{"compound": "bare Cu2O(111)", "system": "ordered monolayer of the thiol C11H22S (R-SH → RS* + H*, R = undec-10-enyl, H* on a surface anion)", "method": "BEEF-vdW on rev-vdW-DF2 geometries", "remark": "not checked against measurements; a non-stoichiometric surface may be more stable; a small difference, which magnifies errors; at one density or more, the molecules pull a cation off the surface, and may etch it; at one density or more, includes a rearrangement of the surface", "reaction energy per added molecule (on going from 3.23 to 4.84 per nm², negative if favourable) [eV]": -1.6}
{"compound": "F-terminated amorphous Al2O3 (7.2 F nm⁻²)", "system": "inhibitor layer of (dimethylamino)trimethylsilane (bound by SiMe3(NMe2) → SiMe3(NMe2)*), 1.11 nm² of surface per supercell", "method": "HSE06-D3(BJ)//r2SCAN+rVV10", "remark": "r2SCAN+rVV10 missed its lab check on layers' densities and losses; one more molecule would fit; one patch of a glass that a learned potential made; the slab has a lower form", "reaction energy per added molecule (from 0 to 0.9 per nm²) [eV]": -1.92, "reaction energy per added molecule (from 0.9 to 1.8 per nm²) [eV]": -0.67}
{"compound": "W(110), with half a layer of O in threefold hollows (2×1)", "system": "inhibitor layer of (dimethylamino)trimethylsilane (bound by SiMe3(NMe2) → SiC3H9* + C2H6N*), 1.70 nm² cell", "method": "optB88-vdW//r2SCAN+rVV10", "remark": "r2SCAN+rVV10 missed its lab check on layers' densities and losses; sensitive to the site", "reaction energy per added molecule (from 0 to 0.6 per nm²) [eV]": -1.84, "reaction energy per added molecule (from 0.6 to 1.2 per nm²) [eV]": -1.62, "reaction energy per added molecule (from 1.2 to 1.8 per nm²) [eV]": -0.52}
{"compound": "bare (100) face of TiN", "system": "inhibitor layer of CF3COOH (bound by CF3COOH → C2O2F3* + ½ H2), 1.78 nm² of surface per supercell", "method": "r2SCAN+rVV10", "remark": "this method missed its lab check on layers' densities and losses", "reaction energy per added molecule (from 3.9 to 4.5 per nm²) [eV]": -2.62, "reaction energy per added molecule (from 4.5 to 5 per nm²) [eV]": -2.58, "reaction energy per added molecule (from 5 to 5.6 per nm²) [eV]": -2.07, "reaction energy per added molecule (from 5.6 to 6.2 per nm²) [eV]": 1.37}
{"compound": "clean Cu(100) single-crystal surface", "system": "ordered monolayer of the phosphonic acid C2H7O3P (R-PO(OH)2 → RPO3H* + ½ H2, R = ethyl)", "method": "r2SCAN+rVV10 on rev-vdW-DF2 geometries", "remark": "not checked against measurements; a small difference, which magnifies errors", "reaction energy per added molecule (on going from 3.94 to 4.51 per nm², negative if favourable) [eV]": -2.5}
{"compound": "clean Mo(110) single-crystal surface", "system": "ordered monolayer of the alkyne C20H38 (R-C≡CH → RCC* + ½ H2, R = octadecyl)", "method": "optB88-vdW on rev-vdW-DF2 geometries", "remark": "not checked against measurements; a small difference, which magnifies errors", "reaction energy per added molecule (on going from 3.58 to 4.09 per nm², negative if favourable) [eV]": -4.7, "reaction energy per added molecule (on going from 4.09 to 4.77 per nm², negative if favourable) [eV]": -5.5}
{"compound": "bare m-HfO2(-111) surface", "system": "ordered monolayer of the amine C8H19N (R-NH2 → RNH2*, R = octyl)", "method": "optB88-vdW on rev-vdW-DF2 geometries", "remark": "not checked against measurements; a small difference, which magnifies errors", "reaction energy per added molecule (on going from 2.29 to 4.58 per nm², negative if favourable) [eV]": -1.6}
{"compound": "clean Ag(111) single-crystal surface", "system": "ordered monolayer of the phosphonic acid C10H6F17O3P (R-PO(OH)2 → RPO3H* + ½ H2, R = 1H,1H,2H,2H-perfluorodecyl)", "method": "r2SCAN+rVV10 on rev-vdW-DF2 geometries", "remark": "not checked against measurements; a small difference, which magnifies errors", "reaction energy per added molecule (on going from 2.32 to 2.78 per nm², negative if favourable) [eV]": -2.5, "reaction energy per added molecule (on going from 2.78 to 3.47 per nm², negative if favourable) [eV]": -2.4}
{"compound": "amorphous Si3N4 with 4.3 NH2 and 4.3 NH per nm²", "system": "inhibitor layer of pinacolborane (bound by HBpin + H* → BC6H12O2* + H2), 1.16 nm² cell", "method": "rev-vdW-DF2//r2SCAN+rVV10", "remark": "r2SCAN+rVV10 missed its lab check on layers' densities and losses; one patch of a glass that a learned potential made; the slab has a lower form", "reaction energy per added molecule (from 0 to 0.9 per nm²) [eV]": -1.21, "reaction energy per added molecule (from 0.9 to 1.7 per nm²) [eV]": -1.16, "reaction energy per added molecule (from 1.7 to 2.6 per nm²) [eV]": -0.51}
{"compound": "bare Ru(0001)", "system": "ordered monolayer of the thiol C11H24S (R-SH → RS* + ½ H2, R = undecyl)", "method": "r2SCAN+rVV10 on rev-vdW-DF2 geometries", "remark": "not checked against measurements; a small difference, which magnifies errors", "reaction energy per added molecule (on going from 3.97 to 4.54 per nm², negative if favourable) [eV]": -3.1, "reaction energy per added molecule (on going from 4.54 to 5.29 per nm², negative if favourable) [eV]": -2.6}
{"compound": "bare (100) face of TiC", "system": "inhibitor layer of butanethiol (bound by BuSH → C4H9S* + H*), 1.21 nm² of surface per supercell", "method": "RPBE//r2SCAN+rVV10", "remark": "r2SCAN+rVV10 missed its lab check on layers' densities and losses", "reaction energy per added molecule (from 0 to 0.8 per nm²) [eV]": -0.17, "reaction energy per added molecule (from 0.8 to 1.6 per nm²) [eV]": 0.00, "reaction energy per added molecule (from 1.6 to 2.5 per nm²) [eV]": 0.59, "reaction energy per added molecule (from 2.5 to 3.3 per nm²) [eV]": 0.75}
{"compound": "non-crystalline SiO2 with 4.1 surface OH groups per square nanometer", "system": "inhibitor layer of 1,2,4-triazole (bound by triazole + OH* → C2H2N3* + H2O), 1.45 nm² of surface per supercell", "method": "ωB97M-V//r2SCAN+rVV10", "remark": "r2SCAN+rVV10 missed its lab check on layers' densities and losses; one patch of a glass that a learned potential made; the slab has a lower form; this layer may not form", "reaction energy per added molecule (from 0 to 0.7 per nm²) [eV]": 0.09, "reaction energy per added molecule (from 0.7 to 1.4 per nm²) [eV]": 0.59, "reaction energy per added molecule (from 1.4 to 2.1 per nm²) [eV]": 0.28, "reaction energy per added molecule (from 2.1 to 2.8 per nm²) [eV]": 0.55}
{"compound": "TiO2(101) (anatase, clean surface)", "system": "ordered monolayer of the phosphonic acid C11H25O3P (R-PO(OH)2 → RPO3H* + H*, R = undecyl, H* on a surface anion)", "method": "r2SCAN+rVV10 on rev-vdW-DF2 geometries", "remark": "not checked against measurements; a small difference, which magnifies errors; at one density or more, protons moved, so the layer isn't quite the equation's product", "reaction energy per added molecule (on going from 3.45 to 5.17 per nm², negative if favourable) [eV]": -2.4}
{"compound": "Si(100)-(2×1) surface with one NH2 and one H per dimer and all NH2 groups aligned on one side of the row", "system": "inhibitor layer of aniline (bound by aniline → C6H6N* + H*, opening a bond of the surface), 1.18 nm² of surface per supercell", "method": "optB88-vdW//r2SCAN+rVV10", "remark": "r2SCAN+rVV10 missed its lab check on layers' densities and losses; this layer may not form", "reaction energy per added molecule (from 0 to 0.8 per nm²) [eV]": -0.85, "reaction energy per added molecule (from 0.8 to 1.7 per nm²) [eV]": -1.02, "reaction energy per added molecule (from 1.7 to 2.5 per nm²) [eV]": -0.73, "reaction energy per added molecule (from 2.5 to 3.4 per nm²) [eV]": -0.07}
{"compound": "hydroxylated monoclinic ZrO2(-111), with 4.5 bridging OH per nm²", "system": "inhibitor layer of 3-hexyne (bound by hexyne + H* → C6H11*), 1.33 nm² cell", "method": "r2SCAN+rVV10", "remark": "this method missed its lab check on layers' densities and losses; sensitive to the site; this layer may not form", "reaction energy per added molecule (from 0 to 0.8 per nm²) [eV]": -1.97, "reaction energy per added molecule (from 0.8 to 1.5 per nm²) [eV]": -2.05, "reaction energy per added molecule (from 1.5 to 2.3 per nm²) [eV]": -1.87, "reaction energy per added molecule (from 2.3 to 3 per nm²) [eV]": -1.89, "reaction energy per added molecule (from 3 to 3.8 per nm²) [eV]": -1.01}